First-principles data

Compound & Space group & System & Functional & Remark & Total (electronic + ionic) dielectric constant \\
\hline
La3Se2SF3 & R32 & - & PBEsol & doubtful & 18.7 \\
RhRbS$_{2}$ & P$\bar{3}$m1, No. 164 & - & r2SCAN+D3(BJ)-ATM & - & 10.7 \\
LiCuS & F-43m & - & SG4 & doubtful & 11.2 \\
BeSiSb$_{2}$ & I$\bar{4}$2d, No. 122 & - & PBEsol & doubtful & 14.1 \\
PbTiScNaO$_{6}$ & R3, No. 146 & - & PBEsol & - & 21.9 \\
MgCa$_{2}$S$_{3}$ & P$\bar{3}$m1, No. 164 & - & r2SCAN & - & 12.3 \\
Zn$_{4}$CdMgSe$_{2}$Te$_{4}$ & C222, No. 21 & under +1.2% shear between [100] and [010] & r2SCAN & - & 10.0 \\
KInP2S6 & Imm2 & - & PBEsol & - & 16.1 \\
LiHg2AlSe4 & I-4 & - & r2SCAN & - & 14.2 \\
K3RbGe2As4 & Cm & +2% uniaxial strain along [100], other dimensions held & r2SCAN & doubtful & 10.8 \\
RbKH$_{2}$F$_{4}$ & I422, No. 97 & at 8 gigapascals & r2SCAN & - & 5.0 \\
BiMgSe$_{2}$Br & C2/m, No. 12 & - & PBEsol & - & 23.6 \\
Zn$_{3}$BeO$_{4}$ & I$\bar{4}$2m, No. 121 & - & PBEsol & - & 9.4 \\
Al$_{2}$PSbO$_{8}$ & Cmmm, No. 65 & - & PBEsol & - & 12.3 \\
HfBa$_{6}$O$_{8}$ & Fm$\bar{3}$m, No. 225 & at 4 gigapascals & PBEsol & - & 22.2 \\
CdMg$_{2}$Te$_{2}$Se & Cmc2$_{1}$, No. 36 & - & PBEsol & - & 8.8 \\